Relaxed structures from a DFT study of these cases:
- an N dangling bond (backed by two Si) with added F near the interface of Si3N4 on Si(001)
- an N dangling bond (backed by two Si) near the interface of Si3N4 on Si(001)

They can include metastable forms and reference structures, such as a clean host or a free molecule. Learned potentials proposed many of the starting structures, and made any amorphous part.

A periodic cell (FH17N72Si163), relaxed in r2SCAN:
253
Lattice="11.5491 0 0 0 11.5491 0 0.5542 0.4135 28.1478" pbc="T T T"
N 6.873 3.526 0.004
Si 6.565 8.947 0.039
N 11.407 5.011 0.125
N 6.565 10.636 0.12
H 0.103 5.981 0.282
N 4.053 3.936 0.471
N 4.163 0.214 0.575
Si 9.722 0.455 0.794
Si 9.909 4.557 0.982
Si 9.716 8.46 0.966
Si 2.508 3.447 1.169
Si 5.664 3.796 1.202
Si 2.555 11.508 1.242
Si 2.821 7.717 1.33
Si 5.654 11.41 1.413
Si 5.217 7.83 1.545
Si 9.968 2.366 2.214
Si 2.133 5.656 2.349
Si 9.768 6.387 2.38
Si 5.895 5.803 2.506
Si 9.635 10.2 2.479
Si 6.002 1.915 2.572
Si 2.17 9.628 2.58
Si 2.278 1.791 2.72
Si 5.723 9.674 2.929
Si 8.042 2.156 3.726
Si 0.187 6.051 3.701
Si 0.203 2.145 3.787
Si 7.876 6.049 3.777
Si 0.102 9.877 3.766
Si 3.976 5.766 3.888
Si 7.831 9.844 3.953
Si 4.16 1.923 4.061
Si 3.848 9.729 4.222
Si 0.184 4.105 5.111
Si 7.932 4.075 5.117
Si 0.169 7.921 5.142
Si 0.166 0.219 5.192
Si 7.897 0.265 5.227
Si 7.855 7.884 5.246
Si 4.051 3.922 5.303
Si 3.955 7.694 5.32
Si 4.013 0.115 5.498
Si 9.829 4.056 6.518
Si 9.812 0.176 6.602
Si 2.065 4.028 6.562
Si 6.023 4.028 6.563
Si 2.024 7.843 6.613
Si 5.933 7.835 6.603
Si 9.812 7.856 6.555
Si 2.015 0.199 6.686
Si 6.018 0.18 6.689
Si 9.812 2.148 7.918
Si 9.813 5.946 7.938
Si 2.038 2.15 7.985
Si 5.978 2.143 7.982
Si 2.054 5.929 7.959
Si 5.969 5.928 7.961
Si 2.068 9.764 7.974
Si 5.974 9.751 7.979
Si 9.807 9.765 7.953
Si 7.91 2.147 9.319
Si 11.686 2.148 9.35
Si 4.007 2.152 9.294
Si 7.888 5.946 9.314
Si 11.711 5.93 9.338
Si 4.008 5.954 9.285
Si 7.885 9.736 9.343
Si 4.018 9.772 9.306
Si 11.717 9.743 9.352
Si 4.015 0.183 10.593
Si 7.889 0.181 10.604
Si 11.714 0.173 10.626
Si 3.997 4.069 10.679
Si 7.879 4.064 10.716
Si 11.714 4.059 10.743
Si 4.013 7.844 10.698
Si 7.871 7.816 10.742
Si 11.725 7.815 10.747
Si 5.946 0.222 11.921
Si 2.102 0.203 11.956
Si 5.911 4.084 12.042
Si 9.796 11.67 11.968
Si 2.11 4.079 12.096
Si 9.795 4.07 12.093
Si 2.118 7.83 12.121
Si 5.915 7.828 12.1
Si 9.795 7.782 12.109
Si 5.878 2.125 13.311
Si 9.803 2.057 13.267
Si 2.072 9.855 13.329
Si 5.972 9.87 13.276
Si 2.143 2.102 13.35
Si 9.793 9.757 13.356
Si 2.139 5.931 13.6
Si 5.878 5.912 13.559
Si 9.8 5.918 13.595
Si 7.848 2.02 14.527
Si 11.726 2.022 14.59
Si 4.043 10.02 14.574
Si 7.857 9.738 14.676
Si 11.707 9.78 14.713
Si 4.022 2.192 14.789
Si 7.806 5.846 14.919
Si 11.761 5.926 14.986
Si 4.023 5.926 15.115
Si 7.846 11.72 15.922
Si 4.118 8.22 15.977
Si 11.642 11.727 16.02
Si 4.01 0.281 16.126
Si 7.86 3.742 16.074
Si 11.716 3.792 16.091
Si 7.764 7.867 16.146
Si 11.841 7.979 16.244
Si 3.991 3.806 16.57
H 9.616 9.795 17.113
Si 9.681 0.686 17.279
Si 9.794 3.157 17.272
Si 9.739 8.307 17.294
Si 2.358 8.682 17.401
Si 6.026 11.701 17.387
Si 1.99 11.791 17.402
Si 5.904 8.531 17.471
Si 6.165 3.221 17.642
Si 1.804 3.314 17.729
N 6.071 10.135 18.183
N 2.111 10.25 18.262
N 1.625 1.645 18.483
N 6.278 1.552 18.451
N 2.77 7.437 18.556
H 6.383 6.675 18.82
N 5.655 7.38 18.751
N 9.805 4.002 18.859
N 6.645 4.338 18.943
N 1.335 4.535 18.932
H 11.58 7.18 18.902
H 6.807 10.101 18.9
N 4.02 5.1 19.441
Si 4.179 6.832 19.414
N 11.127 9.904 19.435
Si 9.925 11.172 19.398
Si 1.35 7.33 19.542
Si 9.815 8.73 19.594
Si 8.226 4.067 19.656
Si 11.326 4.256 19.751
Si 1.24 10.154 19.791
Si 0.782 1.376 20.053
N 8.74 10.094 20.106
N 10.67 0.879 20.232
Si 6.428 1.686 20.21
Si 5.373 4.305 20.197
Si 2.468 4.89 20.261
H 10.051 1.658 20.43
N 7.838 2.618 20.601
N 1.621 8.734 20.551
N 5.12 2.705 20.7
N 0.507 2.939 20.653
N 1.748 6.334 20.822
N 1.592 11.538 20.809
H 4.016 10.25 20.866
N 9.295 7.777 20.962
H 6.128 8.663 21.035
N 8.382 5.052 21.065
N 4.157 7.168 21.194
N 10.941 5.079 21.255
N 6.011 0.562 21.502
Si 2.584 7.733 21.525
H 6.499 5.799 21.635
Si 8.35 9.23 21.584
N 5.769 5.1 21.688
Si 9.572 6.165 21.659
N 6.626 9.219 21.728
N 3.088 4.356 21.803
N 4 10.394 21.878
Si 11.258 3.504 22.048
Si 8.309 3.593 21.98
Si 4.905 1.793 22.153
Si 4.26 5.69 22.223
Si 2.664 11.469 22.223
N 3.194 1.563 22.349
Si 5.712 10.574 22.287
N 9.793 2.784 22.369
H 11.556 8.741 22.408
Si 2.512 3.08 22.818
H 11.034 11.593 22.803
N 11.294 7.989 23.036
N 2.424 8.121 23.107
N 0.838 3.01 23.203
N 8.966 9.564 23.213
N 9.196 6.473 23.368
N 7.999 3.822 23.691
N 5.45 2.034 23.816
Si 9.794 8.098 23.808
N 2.113 10.848 23.811
N 10.902 11.531 23.813
N 8.236 0.961 23.863
Si 9.119 2.435 23.898
N 4.143 5.926 23.931
Si 1.104 7.506 23.907
F 11.55 5.388 24.011
N 1.382 5.829 23.959
N 6.066 10.826 23.998
H 4.446 7.93 24.226
Si 9.238 11.092 24.172
Si 2.694 9.269 24.325
Si 6.601 0.886 24.444
N 3.071 3.486 24.373
Si 8.37 5.352 24.453
N 4.319 8.823 24.691
Si 12.013 2.751 24.843
Si 2.769 5.128 24.779
Si 0.808 11.544 24.777
N 7.001 6.294 24.88
Si 5.448 5.647 25.018
N 10.299 2.552 25.055
Si 4.471 2.782 25.072
N 1.413 8.433 25.328
Si 5.577 9.771 25.285
N 1.301 1.478 25.543
N 10.095 8.396 25.535
N 5.219 4.14 25.79
N 8.813 10.833 25.848
N 12.007 4.048 25.946
N 9.134 4.933 25.979
N 11.894 10.708 26.144
N 6.584 1.007 26.188
Si 10.339 3.777 26.219
N 3.932 1.721 26.319
N 6.984 8.836 26.274
Si 11.658 9.033 26.257
Si 8.82 9.22 26.345
Si 6.749 7.071 26.438
N 2.8 5.325 26.502
N 4.757 10.574 26.517
N 5.167 6.526 26.573
Si 5.046 0.627 27.003
Si 2.314 1.706 26.95
H 4.059 10.024 27.001
Si 8.012 11.936 27.027
Si 4.437 5.061 27.079
Si 1.427 4.549 27.207
H 10.218 3.294 27.596
Si 8.591 5.088 27.654
N 7.773 6.576 27.679
Si 12.004 11.068 27.824
N 9.049 1.324 27.893
N 2.089 3.161 27.974
H 2.993 8.319 28.048
N 11.602 9.237 28.023
N 2.046 11.868 27.999
H 7.776 2.973 28.106
H 8.367 7.307 28.061
N 8.845 8.991 28.055

A periodic cell (FH17N72Si163), relaxed in HSE06:
253
Lattice="11.5491 0 0 0 11.5491 0 0.5542 0.4135 28.1478" pbc="T T T"
N 6.879 3.526 0.014
Si 6.558 8.939 0.027
N 11.414 4.993 0.139
N 6.552 10.626 0.117
H 0.086 5.972 0.266
N 4.056 3.945 0.471
N 4.158 0.212 0.575
Si 9.712 0.449 0.799
Si 9.911 4.549 0.984
Si 9.712 8.464 0.958
Si 2.515 3.451 1.167
Si 5.664 3.799 1.202
Si 2.552 11.511 1.242
Si 2.826 7.716 1.352
Si 5.647 11.403 1.41
Si 5.219 7.827 1.555
Si 9.963 2.361 2.216
Si 2.136 5.652 2.354
Si 9.773 6.386 2.375
Si 5.898 5.801 2.51
Si 9.635 10.197 2.48
Si 5.998 1.912 2.569
Si 2.174 9.633 2.589
Si 2.28 1.793 2.719
Si 5.722 9.673 2.933
Si 8.038 2.154 3.726
Si 0.189 6.049 3.701
Si 0.203 2.145 3.786
Si 7.881 6.049 3.777
Si 0.103 9.877 3.768
Si 3.978 5.767 3.889
Si 7.832 9.844 3.955
Si 4.16 1.924 4.063
Si 3.849 9.733 4.229
Si 0.183 4.104 5.111
Si 7.933 4.074 5.117
Si 0.172 7.921 5.142
Si 0.166 0.221 5.192
Si 7.898 0.266 5.228
Si 7.857 7.884 5.246
Si 4.053 3.923 5.305
Si 3.957 7.695 5.32
Si 4.014 0.119 5.503
Si 9.83 4.055 6.519
Si 9.813 0.176 6.603
Si 2.065 4.028 6.562
Si 6.025 4.029 6.563
Si 2.026 7.844 6.612
Si 5.935 7.836 6.603
Si 9.814 7.856 6.555
Si 2.015 0.201 6.688
Si 6.021 0.182 6.692
Si 9.813 2.148 7.919
Si 9.813 5.946 7.938
Si 5.98 2.145 7.983
Si 2.039 2.152 7.986
Si 2.055 5.93 7.959
Si 5.971 5.929 7.961
Si 2.068 9.765 7.974
Si 5.975 9.752 7.979
Si 9.808 9.765 7.953
Si 7.911 2.149 9.32
Si 4.008 2.154 9.294
Si 7.888 5.947 9.315
Si 11.712 5.931 9.338
Si 4.009 5.956 9.285
Si 7.887 9.736 9.344
Si 4.019 9.773 9.306
Si 11.686 2.15 9.351
Si 11.718 9.743 9.353
Si 4.015 0.184 10.593
Si 7.89 0.182 10.604
Si 11.714 0.174 10.627
Si 3.998 4.07 10.68
Si 7.88 4.066 10.718
Si 11.714 4.06 10.743
Si 4.014 7.845 10.698
Si 7.872 7.817 10.743
Si 11.726 7.816 10.748
Si 5.947 0.222 11.921
Si 2.103 0.204 11.955
Si 5.913 4.085 12.043
Si 9.796 11.671 11.968
Si 2.111 4.08 12.095
Si 9.796 4.073 12.094
Si 2.119 7.83 12.121
Si 5.915 7.828 12.102
Si 9.795 7.784 12.111
Si 2.144 2.102 13.35
Si 5.879 2.126 13.311
Si 9.803 2.059 13.267
Si 2.072 9.856 13.328
Si 5.974 9.87 13.278
Si 9.792 9.759 13.357
Si 2.139 5.93 13.6
Si 5.879 5.912 13.561
Si 9.8 5.919 13.596
Si 7.849 2.023 14.527
Si 11.726 2.025 14.59
Si 4.043 10.02 14.572
Si 7.858 9.74 14.68
Si 11.707 9.78 14.712
Si 4.022 2.191 14.788
Si 7.808 5.847 14.923
Si 11.761 5.926 14.986
Si 4.023 5.921 15.115
Si 7.847 11.725 15.923
Si 4.116 8.218 15.973
Si 11.644 11.728 16.017
Si 4.012 0.279 16.126
Si 7.857 3.74 16.079
Si 11.715 3.791 16.093
Si 7.767 7.87 16.149
Si 11.841 7.982 16.243
Si 3.99 3.802 16.569
H 9.623 9.813 17.106
Si 9.686 0.685 17.274
Si 9.792 3.153 17.275
Si 9.743 8.323 17.293
Si 2.355 8.683 17.398
Si 6.027 11.704 17.387
Si 1.99 11.791 17.399
Si 5.899 8.532 17.467
Si 6.161 3.215 17.649
Si 1.803 3.31 17.73
N 6.079 10.135 18.172
N 2.111 10.249 18.255
N 1.627 1.644 18.477
N 6.274 1.553 18.456
N 2.766 7.435 18.55
N 5.641 7.382 18.744
H 6.372 6.682 18.819
N 9.801 3.995 18.86
N 6.641 4.334 18.945
N 1.332 4.53 18.934
H 11.581 7.191 18.884
H 6.816 10.099 18.884
N 4.015 5.097 19.438
Si 4.17 6.83 19.413
N 11.137 9.896 19.426
Si 9.938 11.164 19.389
Si 1.35 7.332 19.535
Si 9.825 8.728 19.597
Si 8.223 4.066 19.658
Si 11.323 4.247 19.751
Si 1.247 10.154 19.785
Si 0.789 1.372 20.044
N 8.758 10.089 20.106
N 10.681 0.872 20.218
Si 6.424 1.697 20.214
Si 5.369 4.305 20.199
Si 2.463 4.893 20.258
H 10.064 1.647 20.434
N 1.625 8.732 20.544
N 7.834 2.625 20.605
N 0.507 2.932 20.65
N 5.117 2.708 20.708
N 1.742 6.335 20.818
N 1.602 11.537 20.801
H 4.016 10.243 20.88
N 9.304 7.778 20.968
H 6.139 8.676 21.038
N 8.383 5.054 21.066
N 4.149 7.163 21.19
N 10.937 5.068 21.253
N 6.012 0.572 21.507
Si 2.578 7.729 21.522
H 6.497 5.795 21.633
Si 8.361 9.234 21.584
N 5.763 5.103 21.685
Si 9.575 6.163 21.664
N 6.637 9.238 21.724
N 3.083 4.359 21.8
N 4.007 10.405 21.887
Si 11.258 3.494 22.044
Si 8.314 3.596 21.98
Si 4.905 1.794 22.159
Si 4.253 5.688 22.217
Si 2.666 11.475 22.221
N 3.196 1.566 22.347
Si 5.719 10.585 22.29
N 9.792 2.776 22.365
H 11.559 8.715 22.397
Si 2.51 3.08 22.814
H 11.026 11.599 22.812
N 11.297 7.978 23.038
N 2.423 8.127 23.103
N 0.839 3.003 23.198
N 8.974 9.567 23.212
N 9.198 6.474 23.372
N 8.011 3.823 23.689
N 5.447 2.03 23.821
Si 9.797 8.1 23.805
N 2.105 10.859 23.803
N 10.896 11.541 23.82
N 8.237 0.963 23.876
Si 9.124 2.434 23.897
N 4.14 5.925 23.927
Si 1.109 7.513 23.913
F 11.591 5.363 23.989
N 1.373 5.835 23.988
N 6.073 10.826 24.001
H 4.43 7.936 24.238
Si 9.236 11.093 24.18
Si 2.689 9.283 24.314
N 3.065 3.483 24.371
Si 6.601 0.885 24.45
Si 8.374 5.35 24.456
N 4.312 8.836 24.689
Si 12.02 2.756 24.841
Si 2.771 5.125 24.777
Si 0.804 11.553 24.776
N 6.999 6.282 24.884
N 10.306 2.563 25.049
Si 5.442 5.644 25.015
Si 4.464 2.776 25.074
N 1.412 8.454 25.321
Si 5.577 9.773 25.285
N 1.303 1.481 25.545
N 10.095 8.406 25.53
N 5.207 4.139 25.786
N 12.008 4.049 25.95
N 8.804 10.831 25.851
N 9.136 4.934 25.982
N 11.89 10.72 26.144
N 6.581 1.004 26.193
Si 10.341 3.778 26.221
Si 11.653 9.048 26.249
N 3.931 1.714 26.319
N 6.981 8.83 26.274
Si 8.817 9.219 26.344
Si 6.747 7.063 26.436
N 2.799 5.323 26.502
N 4.763 10.569 26.523
N 5.165 6.521 26.565
Si 5.046 0.621 27.005
Si 2.315 1.705 26.953
H 4.055 10.022 26.991
Si 8.005 11.93 27.033
Si 4.433 5.058 27.076
Si 1.431 4.542 27.21
H 10.207 3.28 27.595
Si 8.59 5.087 27.655
N 7.767 6.574 27.682
Si 11.996 11.072 27.823
N 9.037 1.314 27.904
N 2.1 3.161 27.975
N 11.593 9.248 28.013
N 2.037 11.872 28.005
H 7.778 2.975 28.114
H 8.362 7.309 28.055
H 2.996 8.317 28.071
N 8.838 8.985 28.051
